1. 5-atom Ag cluster on clean Ge(100), p(2×2) asymmetric-dimer reconstruction, most stable configuration found, no reaction with the surface: rev-vdW-DF2 (remark: the same calculation in r2SCAN+rVV10 missed its lab check; may include a change of the surface itself; an atom lies within the surface) detachment energy of one atom to an isolated adatom 0.33 eV